First-principles data

At the r2SCAN with a full core hole level, an O atom (neighbours Ga at 1.85 Å (which has 4 O), Zn at 1.91 Å (4 O), Zn at 1.98 Å (4 O), Zn at 2.40 Å (4 O)) in a-GaZnO (Ga:Zn = 1:5) (defect-free, melt-quenched sample 5, broadened by 1 eV, energy scale aligned to the experimental peak of ZnO) (remark: such values missed their lab check; a learned potential made the glass) shows an E_onset (O K-edge, σ = 0.25 Mb) of 532.41 eV, a centroid energy of the O K-edge absorption spectrum between 528 and 548 eV of 538.83 eV, an energy of the 1st of 4 peaks in the oxygen K-edge X-ray absorption spectrum of 534.2 eV, an O K-edge photoabsorption peak location (no. 2 of 4) of 538.0 eV, a position of the 3rd of 4 oxygen K-edge X-ray absorption peaks of 541.9 eV and a 4th peak energy in O K-XANES (of 4 peaks) of 546.3 eV.
At the binary-encounter-Bethe (BEB) theory on G0W0 levels//ωB97X-D3(BJ) level, gaseous GeCl3(NHMe) (name: trichloro(methylamino)germane) (remark: not checked against measurements) shows a Maxwellian electron-impact ionization rate coefficient at Te = 2 eV of 3.1e-16 m³/s, a Maxwellian electron-impact ionization rate coefficient at Te = 3 eV of 3.1e-15 m³/s, a Maxwellian electron-impact ionization rate coefficient at Te = 5 eV of 2.3e-14 m³/s and a Maxwellian electron-impact ionization rate coefficient at Te = 10 eV of 1.3e-13 m³/s.
According to RPBE ΔSCF on r2SCAN+rVV10 geometries, an O atom (in C5H7CuO2; bonded to C and Cu) of the adsorbed product of the step Cu(acac)2 → Cu(acac)* + acac* on bare W(110) (coverage 0.88 per nm²) (remark: not checked against measurements; the product may have lower forms) has an EB(O 1s) + Φ(adsorbate-free surface) − EB(O 1s of O bonded to 2 H in gas-phase H2O) of -3.99 eV.
At the HSE06 ΔSCF level, an O atom (bonded to 3 Zr at 2.08 to 2.19 Å; 2.8 Å from the defect's centre; 4.0 Å into the amorphous ZrO2 from the interface) at an O vacancy (charge +2; 5.5 Å into the amorphous ZrO2 from the interface) in a stack of bilayer of a-ZrO2 on top of a-Al2O3 (remark: atoms' shifts narrowly missed their lab check; one small model of the interface; includes a wider rearrangement of the stack) shows an O 1s core-level shift with respect to the mean binding energy in the interior of a-ZrO2 without the defect of 0.12 eV.